DFT results

* wurtzite-structure GaN with 16.7% of its cation sites occupied by Yb, stress-free, one quasi-random Ga40Yb8N48 cell, single domain: DFT-PBEsol (remark: not checked against measurements) elastic modulus C11 283 GPa, elastic modulus C12 128 GPa, elastic modulus C13 110 GPa, elastic modulus C33 275 GPa, elastic modulus C44 75 GPa
* wurtzite AlN with Yb on 4.17% of the cation sites, stress-free, one quasi-random Al46Yb2N48 cell, single domain: DFT-PBEsol (remark: not checked against measurements) elastic modulus C11 358 GPa, elastic modulus C12 136 GPa, elastic modulus C13 112 GPa, elastic modulus C33 328 GPa, elastic modulus C44 105 GPa